Simulation summary

compound	case	method	remark	result
α-cristobalite SiO2(101) slab with single (Q3) silanols at a coverage of 4.9 nm⁻²	C atom (bonded to 3 H and C; 2.3 Å above the adsorbate-free surface's top heavy atom) of intact adsorbed GaEt3, coverage 0.61 per nm²	PBEsol ΔSCF on r2SCAN+rVV10 geometries	its lab check passed, but had no case like this	C 1s binding energy (referenced to the vacuum level of the adsorbate-free surface, calibrated to one measured line) 289.99 eV
clean Si(100)-p(2×2) with buckled dimers	C atom (in C3H9Si; bonded to 3 H and Si; one of 3 alike) of reacted SiMe3F (split into C3H9Si (on Si) and F (on Si)), coverage 0.85 per nm²	PBEsol ΔSCF on r2SCAN+rVV10 geometries	its lab check passed, but had no case like this; other products may be lower	C 1s binding energy (referenced to the vacuum level of the adsorbate-free surface, calibrated to one measured line) 289.06 eV
pristine Mo(110)	C atom (bonded to 2 H, C and Zn) of intact adsorbed ZnEt2, coverage 0.89 per nm²	r2SCAN ΔSCF on r2SCAN+rVV10 geometries	its lab check passed, but had no case like this; at best metastable, as a reacted form is lower	C 1s binding energy (referenced to the Fermi level, calibrated to one measured line) 283.12 eV
hydroxylated α-Al2O3(0001), with 15.3 bridging OH per nm²	C atom (bonded to 2 H, N and C; one of 4 alike) of intact adsorbed Zr(NEtMe)4, coverage 0.73 per nm²	PBEsol ΔSCF on r2SCAN+rVV10 geometries	its lab check passed, but had no case like this	C 1s binding energy (referenced to the vacuum level of the adsorbate-free surface, calibrated to one measured line) 289.79 eV
Ru(0001), with a quarter layer of O in hcp hollows (2×2)	C atom (in C4F5; bonded to F and C, and to O of the surface) of reacted hexafluorobutadiene (split into F (on Ru) and C4F5 (on O and Ru)), coverage 0.99 per nm²	PBEsol ΔSCF on r2SCAN+rVV10 geometries	its lab check passed, but had no case like this; other products may be lower	C 1s binding energy (referenced to the Fermi level, calibrated to one measured line) 287.65 eV
bare TiN(100)	C atom (bonded to H, 2 C and Zr; one of 5 alike) of intact adsorbed ZrCp(NMe2)3, coverage 0.86 per nm²	RPBE ΔSCF on r2SCAN+rVV10 geometries	its lab check passed, but had no case like this; the hole is probably overscreened in this small cell; a charge-transfer final state, so the main line may lie higher	C 1s binding energy (referenced to the Fermi level, calibrated to one measured line) 285.31 eV
amorphous HfO2 with 6.7 OH groups/nm²	C atom (bonded to O and 2 C; one of 2 alike) of intact adsorbed acetylacetone (enol), coverage 0.84 per nm²	HSE06 ΔSCF on r2SCAN+rVV10 geometries	its lab check passed, but had no case like this; one small patch, and a learned potential made the glass; less sure, as electrons probably drifted into a level that the hole pulls down	C 1s binding energy (referenced to the vacuum level of the adsorbate-free surface, calibrated to one measured line) 292.59 eV
clean m-ZrO2(-111)	C atom (in C4F4; bonded to 2 C and F) of reacted hexafluorobutadiene (split into C4F4 (on O and Zr) and 2 × F (on Zr)), coverage 0.75 per nm²	HSE06 ΔSCF on r2SCAN+rVV10 geometries	its lab check passed, but had no case like this; other products may be lower	C 1s binding energy (referenced to the vacuum level of the adsorbate-free surface, calibrated to one measured line) 292.56 eV
bare (0001) face of beta-Si3N4	C atom (bonded to 3 H and N; 1.9 Å above the adsorbate-free surface's top heavy atom) of intact adsorbed SiMe3(NMe2), coverage 0.67 per nm²	r2SCAN ΔSCF on r2SCAN+rVV10 geometries	its lab check passed, but had no case like this; the surface is metastable, as it has a lower form; at best metastable, as a reacted form is lower	C 1s binding energy (referenced to the vacuum level of the adsorbate-free surface, calibrated to one measured line) 290.97 eV
amorphous InGaZnO4 with 6.9 OH groups/nm²	C atom (in C5HF6O2; bonded to 3 F and C; one of 2 alike) of reacted hexafluoroacetylacetone (enol) (split into C5HF6O2 (on Ga) and H (on O)), coverage 0.86 per nm²	r2SCAN ΔSCF on r2SCAN+rVV10 geometries	its lab check passed, but had no case like this; one small patch, and a learned potential made the glass; the surface is metastable, as it has a lower form; other products may be lower; less sure, as electrons probably drifted into a level that the hole pulls down	C 1s binding energy (referenced to the vacuum level of the adsorbate-free surface, calibrated to one measured line) 297.56 eV
pristine Ir(111)	C atom (in C9H15Pt; bonded to 3 H and Pt; C-Pt 2.05 Å) of the adsorbed product of the step Pt(MeCp)Me3 → C9H15Pt* + H* (Pt(MeCp)Me3 dissociates at a C-H bond of the ring's methyl), coverage 0.98 per nm²	PBEsol ΔSCF on r2SCAN+rVV10 geometries	its lab check passed, but had no case like this; the product may have lower forms; a charge-transfer final state, so the main line may lie higher	C 1s binding energy (referenced to the Fermi level, calibrated to one measured line) 284.11 eV